Calculated properties

- bare α-Al2O3(0001), ordered monolayer of the phosphonic acid C11H25O4P (R-PO(OH)2 → RPO3H* + H*, R = 11-hydroxyundecyl, H* on a surface anion), 2.56 molecules per nm², 1 per cell: BEEF-vdW on rev-vdW-DF2 geometries (remark: this kind of calculation missed its lab check; such changes were mostly too negative; protons moved, so the layer isn't quite the equation's product; includes a rearrangement of the surface) change in work function on coating (the step in the vacuum level, with no band bending) -0.69 eV